DFT results

When AgTaO3 (perovskite type) is measured, the density is 9.244 g/cm³ (X-ray cell volume). Calculations on AgTaO3 [C2/m] with r2SCAN yield a lattice parameter a of 9.524 angstrom, a b-axis length of 8.348 angstrom, a unit-cell parameter c of 7.215 angstrom, a crystallographic density D<sub>x</sub> of 7.820 g/cm3, an average nearest-neighbor distance of 1.960 angstrom and an interaxial angle β in the conventional cell of 94.07 deg.
With HSEsol, we obtain for hexagonal RuW<sub>2</sub>N [P-6m2, hexagonal] a density of states N(E) averaged over approximately E<sub>F</sub> ± 0.2 eV of 0.382 states/eV per atom and a mean Fermi velocity ⟨v<sub>F</sub>⟩ of 5.248 10⁵ m/s.
Calculations on monoclinic SnCdK<sub>2</sub>S<sub>4</sub> [C2, monoclinic] (-0.8% uniaxial deformation along [010]) with r2SCAN yield an atomic volume of 28.6 Å³/atom.
Calculations on rhombohedral Ir<sub>3</sub>CoNb<sub>2</sub> [R-3m, rhombohedral] with HSE06 (remark: doubtful: the cell isn't fully relaxed) yield a lowest zone-center optical phonon frequency (negative if imaginary) of -89.69 cm^-1.
With optB88-vdW, we obtain for tetragonal Ga<sub>3</sub>PdIr<sub>2</sub> [P4/mmm, tetragonal] an atomic volume of 14.6 Å³/atom.
Calculations on trigonal HfSc<sub>3</sub>Sb<sub>2</sub>C<sub>2</sub> [P3m1, trigonal] with SevenNet-l3i5 (machine-learned potential) (remark: without LO-TO splitting) yield a highest Γ-point phonon frequency of 471 cm^-1.
Calculations on monoclinic Al<sub>2</sub>Se<sub>5</sub> [C2/m, monoclinic] with LDA yield a formation energy per atom of -0.60 eV/atom.
Calculations on rhombohedral PbSn<sub>3</sub>S<sub>8</sub> [R-3, rhombohedral] with OFR2 (remark: doubtful: the cell and its end members may not have kept one structure) yield a formation energy referenced to the Pa-3 phases of PbS<sub>2</sub> and SnS<sub>2</sub> of -1.070 meV per atom.